First-principles data

formula  system  functional  remark  result
α-cristobalite SiO2(101) with 4.9 single Si-OH groups per nm²  reaction O-H* + HfCp2Me2 → O-Hf(C5H5)2Me* + CH4 (first ligand exchange), periodic surface cell, 1.63 nm²  ωB97M-V//r²SCAN+rVV10  not checked against measurements  ΔE_ads before reaction (negative if bound) -0.79 eV; reaction energy after desorption of the gaseous product, relative to the separated reactants -2.58 eV; reaction energy excluding product desorption (separated reactants to adsorbed products) -2.77 eV; E_des (product) 0.19 eV
2×1-reconstructed clean Si(001)  reaction C2H4(g) → C2H4* (addition to dangling bonds; one C atom bonds to each site) at neighbouring atoms of two dimers in one row (bare Ge and bare Ge), periodic surface cell, 2.36 nm²  HSE06-D3(BJ)//r²SCAN+rVV10  not checked against measurements  ΔE_ads before reaction (negative if bound) -0.75 eV
otherwise H-covered Si(001) with a (2×1) reconstruction  reaction GeH4(g) → GeH3* + H* (dissociative adsorption) at the two atoms of one dimer (bare Si and bare Si), periodic surface cell, 2.36 nm²  r²SCAN+rVV10  not checked against measurements  ΔE_ads before reaction (negative if bound) -0.33 eV; reaction energy from separated reactants to product -2.51 eV